Computed values

Formula  System  Functional  Remark  Energy difference from the polar Pca2_1 phase, E − E(Pca2_1) [meV per formula unit]
monoclinic ZrO<sub>2</sub>, space group P21/c, with Ce substituted on 3.12% of the cation sublattice  stress-free, one quasi-random Zr31CeO64 cell  DFT-PBEsol  not checked against measurements  -46.3